At the r2SCAN+rVV10 level, Co3Pd5 (P4/mmm) shows a shear modulus of 72 GPa and a Young's modulus of 193 GPa.
According to r2SCANh, tetragonal GaNaTe2 (I4/mcm) has a formation energy of -0.75 eV per atom.
According to r2SCAN, cubic Cu2LiGe (Fm-3m) has a net magnetic moment of 0.00 μB per atom.
According to r2SCAN+U, monoclinic Ru16CuBa7O48 (Cm) has a volume of 15.0 Å³ per atom.
At the r2SCAN0 level, cubic ordered BaZr0.875Ti0.125O3 (Pm-3m) shows a density of 6.26 g/cm³ and an energy above competing phases of 6 meV/atom.
At the r2SCANh level, Ga7Nb8BO32 (Cm) shows a computed band gap of 4.52 eV.
According to r2SCAN, cubic ReWV2(111) (Fm-3m) has a work function of 3.98 eV.
At the r2SCAN+rVV10 level, monoclinic HfSe3 (P21/m) shows an energy of a vacancy of Se in a face of 0.38 eV.
At the HSE06 with spin-orbit coupling level, ilmenite-type ZnTiO3 (R-3) shows an excess of the least direct gap over the band gap by HSE06 with spin-orbit coupling of 0.02 eV and a narrowing of HSE06's band gap by spin-orbit coupling of 0.00 eV.
According to HSE06, hexagonal CdOHCl (P63mc) has a computed least direct gap of 4.06 eV.
At the r2SCAN level, a neutral N vacancy in monoclinic Ca5Si2N6 (C2/m) shows a change of the net moment by a vacancy of 1 μB.
According to r2SCAN, rhombohedral ordered Hf0.5Ti0.5C (R-3m) has a surface energy of the lowest termination of the easiest face at the C-rich limit of 1.78 J/m² and a work function of the lowest termination of the easiest face at the C-rich limit of 4.30 eV.